An added F atom (bonded to 1 Si at 1.65 Å and 1 Ti at 2.21 Å with an angle of 128°; 2.0 Å into the amorphous SiO2 from the electrode's outer plane) at F on O's site (2.0 Å into the amorphous SiO2 from the electrode's outer plane) in a stack of amorphous SiO2 between TiN(001) electrodes with 1.7 more O per nm² was studied in PBEsol ΔSCF on r²SCAN geometries (remark: atoms' shifts narrowly missed their lab check; one small model of the interface; the oxide's binding energies are probably too high), where its core-level F 1s binding energy (from the Fermi level, calibrated to one measured line) equals 686.98 eV.
Within TASK, Ga vacancy near the interface of coherently strained Al₀.₂₅Ga₀.₇₅N on GaN(0001) (GaN (0001) Ga-face against Al₀.₂₅Ga₀.₇₅N, interface 1, 3.6 Å into GaN, site bonded to 4 N) (remark: one site in one model; one charge is only metastable; the defect moves or rebonds away from this site; includes a wider rearrangement of the stack; the same calculation in HSE06 missed its lab check) is found to have a transition level above valence band of GaN (+4/+3) of -0.62 eV.